crystal  space group  functional  remark  result
Ca2RhRuO6  P21/c, no. 14  r²SCAN  -  electron effective mass 0.52 m_e
MgIn4Sn  C2/c, no. 15  r²SCAN  -  plasma frequency 6.53 eV; rms Fermi velocity 9.95 ×10⁵ m/s; resistivity times mean free path 12.2 ×10⁻¹⁶ Ω m²; lowest plasma frequency 6.30 eV; highest plasma frequency 6.92 eV; resistivity times mean free path along best axis 11.1 ×10⁻¹⁶ Ω m²
KAg2AlF6  R-3  r²SCAN  -  hole mass (along c) 40 m_e
Ca3Ni2Zn2As4  P-3m1  r²SCAN  -  plasma frequency 3.14 eV; rms Fermi velocity 4.64 ×10⁵ m/s; resistivity times mean free path 26.9 ×10⁻¹⁶ Ω m²; lowest plasma frequency 0.32 eV; highest plasma frequency 3.84 eV; resistivity times mean free path along best axis 18.0 ×10⁻¹⁶ Ω m²
K2YPuTe4  P2/m, no. 10  r²SCAN+rVV10  -  volume 35.8 Å³/atom
NbMn2Ga5  I4/mmm  r²SCAN  -  electrons per atom (filled shells, Ga 4p) 2.2; band centre from the Fermi level (filled shells, Ga 4p) -4.49 eV
C36H34N2  P-1, no. 2  r²SCAN+rVV10  -  hole mass (at 4° from a) 0.99 m_e; hole mass (at 19° from c) 12 m_e
MgGe2  R-3m  r²SCAN  -  mean Bader charge (Mg) 1.60 e; mean Bader charge (Ge) -0.80 e
KPuGeO5  C2/c, no. 15  r²SCAN+U  -  nearest neighbours (Ge–O) 1.76 Å; nearest neighbours (Pu–O) 2.07 Å; nearest neighbours (K–O) 2.58 Å
ScZr6N8  Fm-3m, no. 225  r²SCAN  -  states at the Fermi level 0.16 per eV per atom
K4Na3AgCl8  R-3m, no. 166  r²SCAN+rVV10  -  hole mass (in the ab plane) 9.1 m_e; hole mass (along c) 21 m_e
HfNi9Al2  P4/mmm  r²SCAN  metallic, and in good metals electrons carry most of the heat  bulk over shear modulus 2.03; longitudinal sound speed 6.03 km/s; transverse sound speed 3.28 km/s; mean sound speed 3.66 km/s; Debye temperature 483 K; minimum lattice thermal conductivity 1.4 W/(m K)
La3Sn7  Cmmm  r²SCAN  -  interband ε2 (0.5 eV) 101; interband ε2 (0.75 eV) 69; interband ε2 (1 eV) 46; interband ε2 (1.25 eV) 32; interband ε2 (1.5 eV) 23; interband ε2 (2 eV) 21
AgSBr3  P-1, no. 2  r²SCAN+rVV10  -  mean Bader charge (Ag) 0.60 e; mean Bader charge (S) 0.13 e; mean Bader charge (Br) -0.24 e
BaEuZr2O6  P4/mmm, no. 123  r²SCAN shifted to the HSE06 gap  -  theoretical onset above band gap 0.03 eV; onset of direct absorption at 10 per μm 5.03 eV; direct absorption at 589 nm 0.00 per μm; efficiency of an ideal solar cell 0.5 μm thick by direct absorption 13.5 %
Rb2TlGaF6  Fm-3m, no. 225  HSE  -  theoretical least direct gap 6.15 eV; theoretical band gap with spin-orbit coupling 5.48 eV; theoretical least direct gap with spin-orbit coupling 5.94 eV
MnFePd4  Cmmm, no. 65  r²SCAN  -  states at the Fermi level per eV per atom of its element (Mn 3d) 0.18; states at the Fermi level per eV per atom of its element (Fe 3d) 0.87; states at the Fermi level per eV per atom of its element (Pd 4d) 0.24
Hf5NbSi4  P4/m, no. 83  r²SCAN  -  states at the Fermi level per eV per atom of its element (Hf 5d) 0.71; states at the Fermi level per eV per atom of its element (Nb 4d) 0.81; states at the Fermi level per eV per atom of its element (Si 3p) 0.095
Mn2TiTe4  C2/m  r²SCAN  -  electrons per atom (filled shells, Mn 3d) 5.4; band centre from the Fermi level (filled shells, Mn 3d) -3.83 eV; electrons per atom (filled shells, Ti 3d) 2.8; band centre from the Fermi level (filled shells, Ti 3d) -2.20 eV; electrons per atom (filled shells, Te 5s) 1.8; band centre from the Fermi level (filled shells, Te 5s) -11.57 eV
Cu2PdO4  P-1, no. 2  r²SCAN  -  bulk modulus 161 GPa
FrLiSnF6  P312  r²SCAN  -  electron mass (in the ab plane) 0.65 m_e; electron mass (along c) 0.66 m_e
Cs2Gd2Se3S  P3m1, no. 156  r²SCAN+rVV10  -  nearest neighbours (Gd–S) 2.82 Å; nearest neighbours (Gd–Se) 2.90 Å; nearest neighbours (Cs–S) 3.50 Å; nearest neighbours (Cs–Se) 3.55 Å
La7AsBr12  R-3  r²SCAN+rVV10  -  plasma frequency 0.61 eV; rms Fermi velocity 1.44 ×10⁵ m/s; resistivity times mean free path 211 ×10⁻¹⁶ Ω m²; lowest plasma frequency 0.45 eV; highest plasma frequency 0.85 eV; resistivity times mean free path along best axis 117 ×10⁻¹⁶ Ω m²
CaY3Ru2  P4/mmm, no. 123  r²SCAN  -  formation energy -0.25 eV/atom